Calculated properties

Crystal  Symmetry  Case  Functional  Remark  Result  observed
chalcopyrite magnesium silicon phosphide  I4̄2d  -  HSE06+D3  -  calculated minimum direct energy gap 1.85 eV; mass density 2.37 g/cm³; E_compound − E_competing phases -37 meV atom⁻¹  band gap 2.03 eV (chalcopyrite), density 2.296 g/cm³ (chalcopyrite, X-ray)
orthorhombic samarium orthoaluminate  -  -  PBEsol  -  PBEsol bandgap without the f bands for the valence state in the Hubbard-I approximation 4.6 eV  -
cubic Y₄Ir₇Ge₆ (110)  Im3̄m  -  r2SCAN  -  surface energy per unit area 1.84 J/m²  -
monoclinic Zn₃Se₂S  Cc  -  HSE06  -  calculated band gap 2.74 eV  -
MgHgSeS  P3m1  (11-20) surface  r2SCAN  -  surface energy per unit area 0.31 J/m²  -
orthorhombic CuGeAsS  Pca2₁  temperature: 300  r2SCAN  -  lattice thermal conductivity κL in the c direction at 300 K from the phonon BTE with the r2SCAN functional 9.24 W m⁻¹ K⁻¹  -
tetragonal CaMnPF (102)  P4/nmm  -  r2SCAN  -  surface energy per unit area 0.77 J/m²  -
monoclinic VSiO₃  C2/c  -  Boltzmann equation in r²SCAN+U  without scattering by spins  lattice thermal conductivity anisotropy κ_max/κ_min at 300 K (r2SCAN+U, BTE) 1.55; lattice thermal conductivity along the least conductive direction at 300 K (r2SCAN+U) 16.8 W m⁻¹ K⁻¹; directionally averaged κL at 300 K (BTE, r2SCAN+U) 20.00 W m⁻¹ K⁻¹  -
tetradymite-type Sb₂Te₂S  -  -  r2SCAN  -  average volume per atom 31.2 Å3/atom  -
Au2ZnAl2  Pmmn  (102) surface  r2SCAN  -  surface energy per unit area 0.96 J/m²  -
tetragonal Pd₅HgZn₂ (114)  I4/mmm  -  r²SCAN+rVV10  -  surface energy per unit area 1.61 J/m²  -
orthorhombic perovskite calcium titanium oxide  -  -  Meep, on r²SCAN with the gap of HSE06  -  efficiency of one zone of a flat lens at a wavelength of 532 nm 47.1 %  -
monoclinic vanadium(III) oxide  -  -  Boltzmann equation in the hybrid HSE06  -  fraction of the lattice thermal conductivity due to wave-like tunneling at 300 K with the HSE06 hybrid functional 1.65 %; mean phonon Γ/ω (HSE06, 300 K) 1.0 %  -
rhombohedral CdGa₄Sb₄S  R3m  -  r²SCAN+rVV10  -  lattice contribution to the thermal conductivity at 300 K, maximized over direction (Boltzmann equation, r2SCAN functional) 14.31 W m⁻¹ K⁻¹  -
Ti6ON  P-31c  -  r2SCAN  -  mass density 4.84 g/cm³; E_compound − E_competing phases 17 meV atom⁻¹; cohesive energy of the solid 5.77 eV per atom; DOS(EF) 0.48 per eV per atom  -
rhombohedral MgGaZrP₃O₁₂  R3c  temperature: 300  Boltzmann equation in PET-MAD, on a structure that the potential relaxed and DFT didn't  -  mean phonon thermal conductivity κph at 300 K from the Peierls-Boltzmann equation with a learned interatomic potential 1.51 W m⁻¹ K⁻¹; largest eigenvalue of the κl tensor at 300 K (MLIP + BTE) 1.54 W m⁻¹ K⁻¹; LTC in the most thermally resistive direction at 300 K from the phonon Boltzmann equation with MLIP force constants 1.45 W m⁻¹ K⁻¹; anisotropy factor κ_lat(max)/κ_lat(min) at T = 300 K from the BTE with MLIP force constants 1.06; directionally averaged lattice thermal conductivity κL of the isotopically pure crystal at 300 K from the phonon BTE with an ML potential 1.51 W m⁻¹ K⁻¹; MLIP-predicted mean relative line width of the phonon modes at 300 K from the Peierls-Boltzmann equation 4.29 %  -
trigonal GaAlN₂  P3m1  -  r²SCAN+rVV10 with independent particles and HSE06's gap, where absorption reaches 1 per μm  -  photon energy at α = 1 × 10⁴ cm⁻¹ 4.27 eV  -
monoclinic TaNbSe₃  P2₁/m  -  r²SCAN+rVV10, from the Fermi surface  -  mean plasma frequency 1.96 eV  -
NbTe3  P21/m  -  r²SCAN+rVV10  -  formation energy from the elements -0.39 eV per atom  -
trigonal Hf₂TaMn₃  P3̄m1  -  r2SCAN  -  mass density 12.87 g/cm³; E_compound − E_competing phases 141 meV atom⁻¹; cohesive energy of the solid 5.07 eV per atom; DOS(EF) 0.84 per eV per atom  -
triclinic FeSi₄P₄  P1  -  r2SCAN  -  formation energy from the elements -0.26 eV per atom  -
trigonal Pt₇Au₂  P3̄1m  -  r²SCAN+rVV10  -  shear elastic modulus 56 GPa; E-modulus 156 GPa  -
tetragonal Sc₅Ga₂Bi  I4/mcm  -  r2SCAN  -  bulk modulus K 74 GPa  -
rhombohedral NaScTe₂  R3̄m  -  full matrix elements in PBEsol, on HSE06's bands  not converged  hole mobility μh (full matrix elements) 120 cm²/(V s)  -
cubic Ni₇Pt  Fm3̄m  -  r²SCAN, with independent particles  -  film k at 365 nm 3.00; index of refraction of the film at 365 nm 1.34  -
orthorhombic Mg₄HgS₅  Cmc2₁  temperature: 300  r2SCAN  -  lattice contribution to the thermal conductivity at 300 K, maximized over direction (Boltzmann equation, r2SCAN functional) 5.19 W m⁻¹ K⁻¹; lattice contribution to the thermal conductivity at 300 K (directional average, single isotope per element, r2SCAN + BTE) 3.71 W m⁻¹ K⁻¹; r2SCAN BTE 4ph share of heat-carrying phonon scattering at T = 300 K 18.4 %; cutoff MFP giving half of the total lattice thermal conductivity at 300 K by the BTE with the r2SCAN meta-GGA 14.5 nm; κ_lat along the a axis at 300 K from the phonon Boltzmann equation in r2SCAN 2.38 W m⁻¹ K⁻¹; lattice thermal conductivity along the b axis at 300 K (BTE, r2SCAN) 3.28 W m⁻¹ K⁻¹  -
Ta2B  I4/m  no spin  r2SCAN  -  formation energy from the elements -0.59 eV per atom  -
tetragonal KInSe₂  I4̄2d  -  r²SCAN with independent particles and HSE06's gap, at 589 nm  -  birefringence at 589 nm (if below the direct band gap) 0.144; sub-direct-gap refractive index n(589 nm) 2.43  -
hexagonal LuTiB₄ (101̄2)  P6/mmm  -  r2SCAN  -  work function 3.83 eV  -
Fe3GaGe2  P6/mmm  wavelength: 413, thickness: 10  r²SCAN, for the best-conducting or the mean polarisation  above a zero of ε1 at 0.36 eV that is too damped to count  energy of the lowest-lying plasmon mode for the most conducting or the mean polarization 18.03 eV  -
tetragonal SrRhSn₃  I4mm  -  the Boltzmann equation for a metal (on r²SCAN's electron-phonon coupling, with PBEsol's spin-orbit correction)  -  r2SCAN electron mean free path at 300 K, including any spin-orbit correction 9.0 nm; r2SCAN electron-phonon resistivity at 300 K, SOC-corrected where applicable 27.75 uOhm cm; r2SCAN resistivity of a square wire of width 8 nm at 300 K, including any spin-orbit correction 37.5 uOhm cm; Drude momentum relaxation time of electrons at 300 K in r2SCAN, with any spin-orbit coupling correction included 12.0 fs; ratio of worst-direction to best-direction resistivity in r2SCAN, after any SOC correction 1.52; r2SCAN electron-phonon resistivity at 300 K in the lowest-resistivity direction, including any SOC correction 21.44 uOhm cm  -
monoclinic Ba₃Ru₂O₉  C2/c  gap: HSE06, wavelength: 589, thickness: 30  an independent-particle absorption spectrum (r²SCAN+U, shifted to HSE06's gap)  -  calculated offset of the absorption edge above Eg 0.05 eV; refractive index at 589 nm 2.29; birefringence at a wavelength of 589 nm 0.190  -